Q: What does phonons alone in PBEsol, at 300 K give for Cu3Al (No. 194)?
A: The electron mean free path λ (300 K) is 19.9 nm.

Task: estimate the phonons alone in PBEsol, at 300 K result for Nb2MoAu2 (I4/mmm).
Answer: electron mean free path λ (300 K) 6.8 nm

Task: estimate the phonons alone in r²SCAN, at 300 K result for MAX-phase V2GeC.
Answer: electron mean free path λ (300 K) 4.6 nm

Q: What does phonons alone in PBEsol, at 300 K give for ScPdAl5 (No. 123)?
A: The electron mean free path λ (300 K) is 14.2 nm.

Task: estimate the phonons alone in PBEsol, at 300 K result for inverse perovskite Ca3TlN.
Answer: electron mean free path λ (300 K) 5.2 nm

Task: estimate the phonons alone in PBEsol, at 300 K result for Ti2SnC (P-6m2).
Answer: electron mean free path λ (300 K) 10.3 nm

Task: estimate the phonons alone in PBEsol, at 300 K result for MgPt2Al2 (No. 164).
Answer: electron mean free path λ (300 K) 14.1 nm

Q: What does phonons alone in PBEsol, at 300 K give for Rh3In2S2 (R-3m)?
A: The electron mean free path λ (300 K) is 3.6 nm.

Q: What does phonons alone in PBEsol, at 300 K give for LiMgPt2 (No. 187)?
A: The electron mean free path λ (300 K) is 15.8 nm.

Task: estimate the phonons alone in PBEsol, at 300 K result for LuRu (No. 221).
Answer: electron mean free path λ (300 K) 9.5 nm

Q: What does phonons alone in r²SCAN, at 300 K give for V2CAs MAX phase?
A: The electron mean free path λ (300 K) is 4.4 nm.

Q: What does phonons alone in PBEsol, at 300 K give for Heusler LiNi2Ge?
A: The electron mean free path λ (300 K) is 10.5 nm.

Task: estimate the phonons alone in PBEsol, at 300 K result for LaCo2B2 (No. 139).
Answer: electron mean free path λ (300 K) 7.4 nm

Task: estimate the phonons alone in PBEsol, at 300 K result for LuInGa2 (P4/mmm).
Answer: electron mean free path λ (300 K) 10.2 nm

Q: What does phonons alone in PBEsol, at 300 K give for NaSrAg2P2 (P-3m1)?
A: The electron mean free path λ (300 K) is 15.1 nm.

Task: estimate the phonons alone in PBEsol, at 300 K result for Li2Pt2B (No. 55).
Answer: electron mean free path λ (300 K) 16.7 nm

Task: estimate the phonons alone in PBEsol, at 300 K result for Zr5Pb3Se (No. 193).
Answer: electron mean free path λ (300 K) 7.2 nm

Task: estimate the phonons alone in PBEsol, at 300 K result for SrNiP (No. 194).
Answer: electron mean free path λ (300 K) 6.5 nm

Q: What does phonons alone in r²SCAN, at 300 K give for YSe (No. 160)?
A: The electron mean free path λ (300 K) is 11.0 nm.

Q: What does phonons alone in PBEsol, at 300 K give for YIrP (No. 109)?
A: The electron mean free path λ (300 K) is 2.9 nm.

Q: What does phonons alone in r²SCAN, at 300 K give for Ti2Cu (No. 139)?
A: The electron mean free path λ (300 K) is 7.2 nm.

Task: estimate the phonons alone in PBEsol, at 300 K result for LiBaSrAu (No. 59).
Answer: electron mean free path λ (300 K) 5.6 nm

Task: estimate the phonons alone in PBEsol, at 300 K result for CsTi2Bi2H (No. 123).
Answer: electron mean free path λ (300 K) 8.0 nm

Task: estimate the phonons alone in PBEsol, at 300 K result for ZrGa2Al (No. 139).
Answer: electron mean free path λ (300 K) 18.8 nm